Calculated properties

[PBEsol ΔSCF on r²SCAN+rVV10 geometries] distorted cubic TaN(100) without adsorbates, surface Ta atom (bonded to H and 5 N; 0.6 Å below the adsorbate-free surface's top heavy atom; one of 3 alike) beside intact adsorbed SiH3(NiPr2), surface coverage 0.65 nm⁻² (remark: its lab check passed, but had no case like this; the thin slab distorts; the surface is metastable, as it has a lower form; the slab is probably too thin, so it may be 0.4 eV off; at best metastable, as a reacted form is lower): EB(Ta 4f7/2) − EB(substrate Ta 4f7/2) = -0.31 eV